{"compound": "Li2CaHfF8", "space_group": "I-4", "method": "r2SCAN", "longitudinal e_max [C/m²]": 0.08, "effective d_33 along the optimum direction [pC/N]": 1.4, "largest piezoelectric shear constant d [pC/N]": 8.0, "magnitude of the hydrostatic piezoelectric coefficient d_h [pC/N]": 0.0, "maximum longitudinal piezoelectric voltage coefficient [mV m/N]": 21.4, "highest thickness coupling coefficient k_t² [%]": 0.1}
{"compound": "CdSc2Se4", "space_group": "Fd-3m", "method": "r2SCAN and r2SCAN+rVV10", "static k value": 16}
{"compound": "CsGa3", "space_group": "I-4m2", "system": "mobile holes (h⁺)", "method": "r2SCAN + spin-orbit coupling", "remark": "The undoped crystal's own electrons and holes change the coefficient by 10 μV/K or more up to 10¹⁹ per cm³ at 600 K and up to 10²⁰ at 900 K, and the second set's often at heavier doping and lower temperature too. Those values hang on the gap, and on giving electrons and holes the same relaxation time. r2SCAN usually makes a gap too narrow. HSE06 gives these bands a gap of 0.43 eV", "maximum S²σ/τ at room temperature [×10¹⁰ W/(m K² s)]": 35, "maximum S²σ/τ at 600 K [×10¹⁰ W/(m K² s)]": 71, "maximum S²σ/τ at 900 K [×10¹⁰ W/(m K² s)]": 83}
{"compound": "Sb3O4F", "space_group": "P21/c", "system": "holes", "method": "r2SCAN + spin-orbit coupling", "S (300 K, doping 1e+18 cm⁻³) [μV K⁻¹]": 563, "S (300 K, doping 1e+19 cm⁻³) [μV K⁻¹]": 366, "S (300 K, doping 1e+20 cm⁻³) [μV K⁻¹]": 181, "S (300 K, doping 1e+21 cm⁻³) [μV K⁻¹]": 48}
{"compound": "KBaB5O9", "space_group": "P21/c", "system": "temperature: 300 K", "method": "r2SCAN", "κ_lat (a axis) [W/(m K)]": 2.2, "κ_L along b [W/(m K)]": 1.6, "c-axis lattice thermal conductivity [W/(m K)]": 0.85}
{"compound": "LaY3V4O16", "space_group": "C222", "method": "r2SCAN", "energy above the convex hull [meV/atom]": 9, "E_coh [eV atom⁻¹]": 6.63, "D_calc [g/cc]": 4.35}
{"compound": "alpha-LiNH2", "method": "HSE06", "optical permittivity ε_opt": 2.53, "refractive index": 1.59, "birefringence Δn": 0.010, "sub-gap reflectivity R": 0.052, "clamped-ion polarisability [Å³ per formula unit]": 2.53}
{"compound": "SrTa2O6", "space_group": "P4/mmm", "system": "holes", "method": "r2SCAN + spin-orbit coupling", "maximum S²σ/τ at room temperature [×10¹⁰ W/(m K² s)]": 25, "maximum S²σ/τ at 600 K [×10¹⁰ W/(m K² s)]": 50, "maximum S²σ/τ at 900 K [×10¹⁰ W/(m K² s)]": 66}